compound	space group	case	method	remark	result
gas-phase reaction Hf(CH3O)(MeCp)2(CH3) + cyclo[NHSiH2NHSiH2] → Hf(NHSiH2NHSiH2(cyclo[C(CH3)CHCHCHCH]))(CH3O)(MeCp)(CH3)	-	second reactant: a molecular model of a silazane ring of two Si; surface modeled: silicon nitride	PBE0-D3(BJ)//ωB97X-D3(BJ)	not checked against measurements; another of the model's groups binds in the highest saddle, which may lie too low; a structure keeps a stray imaginary mode; part of the path wasn't followed, so the barrier may be higher	H(TS) − H(separated reactants) at 298 K on the singlet (S = 0) surface 71.1 kJ/mol
reaction Hf(NH3)CpCl2* → Hf(NH2)CpCl2* + H* on Hf/N-terminated HfN(100)	-	-	rev-vdW-DF2	this method missed its lab check; the barrier may be too low, as DFT didn't follow the whole path	Ea from the adsorbed reactant 0.67 eV
W in place of Cu at a Σ5 symmetric tilt grain boundary in FCC Cu (boundary plane (310), tilt axis [001])	-	GB coverage of one W atom per 0.20 nm², uniaxial strain along the GB normal at 0 K with no lateral strain, 40-site bicrystal supercell, shortest dimension 3.6 Å, 12 Å between GBs, zero strain at the solute-free bicrystal length, positive in tension	r2SCAN	not fully relaxed	normal stress at 20.25% elongation 14.3 GPa; normal stress at 21% elongation 14.7 GPa
a-In–Ga–Zn–O with cation ratio In:Ga:Zn = 3:2:1	-	O atom (neighbours Zn at 2.00 Å (which has 4 O), In at 2.08 Å (5 O), In at 2.23 Å (6 O), In at 2.27 Å (6 O)), quenched structure 7, no defects	LAK ΔSCF on r²SCAN geometries	not checked against measurements; a learned potential made the glass	core-electron binding energy shift ΔCEBE of O 1s from the O mean in the defect-free film 0.16 eV
clean β-Si3N4(0001) surface	-	reacted MoF6 (split into F3Mo (on N) and 3 × F (on Si)), surface coverage 0.67 nm⁻²	r²SCAN on r²SCAN+rVV10 geometries	the surface is metastable, as it has a lower form; other products may be lower	vacuum level with the adsorbate relative to that of the adsorbate-free surface -0.26 eV
pristine Ir(111)	-	ordered monolayer of the thiol C11H24OS (R-SH → RS* + ½ H2, R = 11-hydroxyundecyl), areal density 3.93 nm⁻², 1-molecule supercell	optB88-vdW on rev-vdW-DF2 geometries	not checked against measurements; a thicker slab probably binds a little more strongly	monolayer formation energy per molecule from the uncoated substrate and the vapor (negative values favorable) -3.02 eV
Ta	Im-3m	interstitial S, under 1 bar each of H2S and H2, if no compound forms	PBEsol on rescaled r²SCAN geometries	not checked against measurements	log10 of the sulfur solubility (atoms per host atom) at 100 °C -2.2; log10 of the sulfur solubility (atoms per host atom) at 400 °C -2.3; log10 of the sulfur solubility (atoms per host atom) at 800 °C -2.3
hafnium-doped, cation-deficient AlN, hexagonal BN-like polymorph with planarity enforced, 6.25% dopant and 2.08% compensating vacancies on cation sites	-	lattice-matched in plane to wurtzite (0001), biaxially strained by +3%, one SQS supercell (Al44Hf3N48)	r2SCAN	not checked against measurements	energy relative to the wurtzite film 171.6 meV per formula unit
the product complex of the gas-phase ligand exchange TaBr5 + Al(N(CH3)2)3 → Ta(N(CH3)2)Br4 + Al(N(CH3)2)2Br	-	singlet	r²SCAN-D4//ωB97X-D3(BJ)	not checked against measurements	ΔH_298 with respect to the isolated reactants -192.4 kJ/mol
monoclinic zirconia	-	Mo_Zr, charge +1, spin 1/2, about C1 symmetry, nucleus: O with 1 Mo at 1.93 Å and 2 Zr at 2.15 to 2.24 Å, 1.93 Å from the atom with the most spin	HSE06	-	¹⁷O HFC principal value Aii (lowest in magnitude) 5.74 MHz; intermediate-magnitude principal value of the ¹⁷O hyperfine tensor 8.15 MHz; ¹⁷O HFC principal value Aii (greatest in magnitude) -12.8 MHz; core-polarization contribution to the ¹⁷O isotropic hyperfine coupling constant 2.32 MHz
OH-saturated 4H-SiC(0001), each outermost Si carrying one OH	-	ordered monolayer of the silanetriol C6H7F9O3Si (O-H* + R-Si(OH)3 → O-Si(OH)2R* + H2O, R = 1H,1H,2H,2H-perfluorohexyl), areal density 3.49 nm⁻², 2-molecule supercell	rev-vdW-DF2	this kind of calculation missed its lab check; on the hexagonally stacked one of this polytype's two terraces; such tilts were far too large; the silanes aren't cross-linked	average tail tilt angle from the surface normal 26.5 °
aqueous-phase reaction Si(OH)3-Si(SiH3)2GeH3 + OH⁻ (Si–Si cleavage, SiGe cluster model)	-	plus 3 explicit H2O, etchant conc. 1 M, proceeding associatively	ωB97M-V/SMD//B3LYP-D4	this method missed its lab check	effective activation Gibbs energy at 25 °C (maximum rise above the lowest preceding minimum, reactants included) 54.7 kJ/mol; log10(k_Eyring/s⁻¹) per bond at 25 °C with 1 mol/L etchant 3.2; log k2 (Eyring, per bond, k2 in M⁻¹ s⁻¹, 25 °C, infinite dilution) 7.0
CH3CH2OH adsorbed on Rh(111) precovered with 2.5 Me-amd per nm²	-	1.57 nm² cell, Me-amd: N,N'-dimethylacetamidinate	optB88-vdW//rev-vdW-DF2	the same calculation in rev-vdW-DF2 missed its lab check on clean surfaces; the clean surface's cell may differ in width; it binds differently on the clean surface	adsorption energy penalty vs. the clean surface (positive = weaker binding) -0.15 eV
surface-fluorinated monoclinic HfO2(-111) (F coverage: 18.3 atoms/nm²)	-	reaction HfBr4* → Hf vacancy + HfBr4(g) at a top Hf atom (originally bonded to 6 F; already out on the surface, 6.3 Å from its lattice site), rebuilt surface geometry, in-plane cell area 1.31 nm²	rev-vdW-DF2//r²SCAN+rVV10	not checked against measurements; a state may be metastable; the surface has many rebuilt forms, and lower ones may exist; the surface is metastable, as it has a lower form	energy required for desorption of the etch product 1.79 eV
Si DB with three O nearest neighbours near the Si(001)/SiO2 interface (model #2)	-	2.6 Å into the amorphous SiO2 from interface 1, total charge 0, reaction: Si-F + H2O → Si-OH + HF	r²SCAN+rVV10	one path at one site in one model; not checked against measurements	energy of the initial state with respect to a lone neutral passivated site and a free H2O molecule -0.47 eV; energy at the top of the reaction barrier, taking the isolated uncharged passivated site plus H2O in vacuum as zero 1.04 eV; energy of the final configuration relative to an isolated uncharged passivated centre and one H2O molecule in vacuum 0.23 eV
amorphous Si4O5N2 network	-	reaction Si-O + HBr → Si-Br + H-O of one molecule with one Si-O bond, representative scissile bond of 1.61 Å, attacked Si center bearing 3 O and 1 N, departing O 2-fold coordinated by Si with a bond angle of 149°	transition-state theory on r²SCAN+rVV10	not checked against measurements; a learned potential made the glass; may be several orders of magnitude too high; the attacked bond doesn't fully break; no tunnelling or back reaction	base-10 logarithm of the unimolecular rate constant in s⁻¹ for reaction of the pre-reactive complex at 25 °C 0.4; decadic logarithm of the rate in s⁻¹, normalised per bond, with the dissolved molecules in equilibrium with 1 bar of gas at 25 °C -33.9
regular arsenic-arsenic bond near the interface of Al2O3 with the arsenic-terminated (001) face of In0.5Ga0.5As	-	1.2 Å into the In0.5Ga0.5As from interface 1, the upper As-terminated (001) face of In0.5Ga0.5As against Al2O3, total charge 0, reaction: among the atoms of As-As + NH3, a step that breaks As-Al, O-Al and N-H and forms As-H	RPBE	one path at one site in one model; the products have a lower arrangement; not checked against measurements	final-state energy, EFS, with the bare neutral site and NH3 in the gas phase as the energy zero 0.88 eV
amorphous In-Ga-Zn oxide (In:Ga:Zn = 1:1:4)	-	Zn atom (bonded to 4 O; to 5 O without the defect; 3.74 Å from the defect) at an O vacancy (charge +2; the missing O was bonded to 1 Ga and 2 Zn; nearest metals Zn at 2.1 Å, Zn at 2.3 Å, Ga at 2.9 Å, Zn at 3.1 Å and Zn at 3.2 Å)	LAK on r²SCAN geometries	such values missed their lab check; a learned potential made the glass; the sign means little, as η is near 1	⁶⁷Zn C_Q 22.0 MHz
bare Ti(0001)	-	ordered monolayer of the phosphonic acid C18H39O3P (R-PO(OH)2 → RPO3H* + ½ H2, R = octadecyl), 3.37 molecules per nm², 1 per cell	rev-vdW-DF2	this kind of calculation missed its lab check; r2SCAN+rVV10's magnetism here may be an artefact; such tilts were far too large; a packing with broken molecules is lower, so the layer may not last; without spin, though the layer may be magnetic	off-normal tilt of the molecular chains 54 °
Al_i in amorphous La2Hf2O7	-	EF halfway between the valence and conduction band edges	HSE06 on r²SCAN geometries	not checked against measurements; a learned potential made the glass	equilibrium charge state 3 e
a-In-Zn-O (cation ratio In:Zn = 2:1)	-	O atom (neighbours In at 2.08 Å (which has 5 O), In at 2.15 Å (6 O), In at 2.19 Å (6 O), In at 2.23 Å (6 O)), pristine structure from quench run 4, 1 eV line broadening, absolute energy scale set by the measured peak of ZnO	LAK with a full core hole on r²SCAN geometries	such values missed their lab check; a learned potential made the glass	oxygen K-edge photoabsorption onset (defined by σ reaching 0.25 Mb) 531.88 eV; spectral centroid Ec of the oxygen K-edge absorption in the range 528 to 548 eV 538.46 eV; photon energy of the 1st of 2 absorption maxima at the oxygen K edge 533.8 eV; energy of the 2nd of 2 maxima in the oxygen K-edge X-ray absorption spectrum 538.1 eV
HCOO on the (321) surface of molybdenum precovered with 10.8 fluorine atoms per nm²	-	periodic surface cell of 1.11 square nanometres	rev-vdW-DF2	-	shortest adsorbate-to-substrate O–Mo bond distance 2.16 Å; largest O-C bond length inside the adsorbate 1.27 Å; d(C–H) in the adsorbate 1.10 Å
the reaction Al(C2H5)(EtCp)* → Al(EtCp)* + C2H5* on Al/Ru-terminated RuAl(110)	-	-	rev-vdW-DF2	-	TS Al···C distance (bond cleavage) 2.49 Å; magnitude of the imaginary vibrational wavenumber at the saddle point, slab kept rigid 91 cm^-1; Q_ads^TS (Bader, net) 0.15 e; ΔZPE‡ (forward) -0.04 eV
Si32C16O48H32 supercell representing OSG (SiCOH) with one CH2 bridge per three oxygen bridges	-	reaction Si-C + CH3OH → Si-OCH3 + H-C of one molecule with one Si-C bond, for one representative 1.88 Å Si–C bond, attacked Si coordinated by 2 O and 2 C, leaving C by 2 H and 2 Si, at 107°, 108° and 118° to the breaking bond	r²SCAN+rVV10	not checked against measurements; the glass is a bond-switching model	insertion energy of the intact molecule from the gas phase to a site beside the bond in the empty glass -0.62 eV
amorphous ZrF4	-	ligand transfer F* + AlCl(CH3)2 → Cl* + AlF(CH3)2, which hands Cl to a top Zr atom (originally bonded to 6 F), 1.39 nm² cell	r²SCAN+rVV10	this method missed its lab check on barriers; a higher saddle may lie on the way; a lower path may exist; a more strongly bound state lies off this path; one site of one small amorphous model	overall activation energy with desorption included, taken as the largest climb from any state to a later one 1.68 eV
cubic zinc telluride	-	v_Zn–Cl_Te complex, charge -1, C3v symmetry, local vibrational mode: the only one, mostly of atoms other than the defect's Cl, in a phonon gap	RPBE at r²SCAN's lattice	its lab check passed, but had no case like this	harmonic frequency calculated in the 64-atom host supercell with one k-point 150 cm^-1
a-Ga-Zn-O (cation ratio Ga:Zn = 2:1)	-	Ga atom (bonded to 4 O; 3.17 Å from the defect) at an O vacancy holding one H (charge +1; as H on metal; the missing O was bonded to 2 Ga and 1 Zn; nearest metals Ga at 1.7 Å, Zn at 3.0 Å, Ga at 3.0 Å, Ga at 3.2 Å and Ga at 3.5 Å)	HSE06 on r²SCAN geometries	such values missed their lab check; a learned potential made the glass; includes a lasting rearrangement of the glass	⁷¹Ga quadrupolar coupling constant C_Q 20.3 MHz
α-PbO2-type TiO2 with 4 V for Ti and 1 Ti vacancy in 16 formula units	-	minimum-energy configuration among those examined, at zero applied stress	PBEsol	the same calculation in r2SCAN+rVV10 missed its lab check; these methods wrongly put other TiO2 phases below rutile; the α-PbO2-type cell's phonons weren't tested	energy difference ΔE relative to the rutile structure -19.6 meV per formula unit
pre-reactive complex in the gas-phase reaction of InCl3 with HN(CH3)2 forming In(N(CH3)2)Cl2 and HCl	-	2S+1 = 1	r²SCAN-D4//ωB97X-D3(BJ)	not checked against measurements	ΔH_298 with respect to the isolated reactants -143.9 kJ/mol
OH-covered wurtzite ZnO(0001) with 5.6 bridging OH groups per nm²	-	reaction O-SnBr3* + H2O → O-SnBr2(OH)* + HBr (co-reactant's ligand exchange; following O-H* + SnBr4 → O-SnBr3* + HBr; the grafted Sn is bonded to one O and one OH of the surface), 1.08 nm² simulation cell	r²SCAN+rVV10	this method missed its lab check on barriers; a lower path may exist; other bonds change too; the barrier may be largely the molecule's release from another site; the polar slab has an unscreened field; the products lie above the transition state; the reference surface relaxed to a lower form; the saddle covers only part of the step; the saddle may be that of another motion	activation energy from the adsorbed state 1.15 eV; apparent activation energy (TS relative to the separated reactants) -0.25 eV; overall reaction barrier, maximum energy rise from any state to a subsequent state, including product desorption 2.03 eV
cubic Y2O3	Ia-3	vacancy of Y, on the Y site with 6 O neighbours at a mean 2.28 Å, net spin 0 μB at charge -1 and 1 μB at charge -2, in a metastable form at charge -2	DD-r²SCAN	one charge is never the lowest (negative U); a lower electronic state was found; such values missed their lab check	Franck–Condon shift dFC in charge state -1, from the geometry of charge state -2 2.93 eV; Franck–Condon shift dFC in charge state -2, from the geometry of charge state -1 4.69 eV
bare ZnS(110) of the F4̄3m zinc-blende polymorph	-	etch step *ZnF + HF(g) → *ZnF-F + H (on 1 S) (HF splitting its H-F bond; once the site has reacted with 1 HF), in-plane supercell area: 1.22 nm2	RPBE//r²SCAN+rVV10	not checked against measurements	ΔE_ads before reaction (negative if bound) -0.73 eV; reaction energy relative to the separated reactants 0.19 eV